DFT results

- trigonal La₃As₂P (P3̄m1): MACE-MPA-0 (machine-learned potential) min. optical phonon freq. at Γ (imag. as negative) 79.21 cm-1
- cubic Li₂TiF₆ (Fm3̄m): DFT-LDA calculated E_gap 4.98 eV